DFT results

CdSnO2 in P4mm, No. 99 by rev-vdW-DF2 => unit-cell parameter a 3.974 Å, cell length c 4.410 Å, volumetric mass density 6.274 g/cm³, average nearest-neighbor distance 2.224 Å
LaLuAl2O6 in R32, No. 155, at 8 GPa by PBE => unit-cell parameter a 5.284 Å, cell length c 12.79 Å, volumetric mass density 7.473 g/cm³, average nearest-neighbor distance 1.972 Å, avg. NN distance at the Lu site (3 neighbors) 2.234 Å
Rb4PtPdF12 in R-3m, No. 166 by PBE => unit-cell parameter a 6.222 Å, cell length c 30.48 Å, volumetric mass density 4.248 g/cm³, average nearest-neighbor distance 2.213 Å, shortest F–X distance (X in the first shell) 1.942 Å, distance from F to its farthest first-shell neighbor 1.971 Å
Cu2OSe in P-6m2, at 6 GPa by PBE => unit-cell parameter a 3.755 Å, cell length c 14.82 Å, volumetric mass density 6.112 g/cm³, average nearest-neighbor distance 2.022 Å, mean first-shell distance at the O site 2.105 Å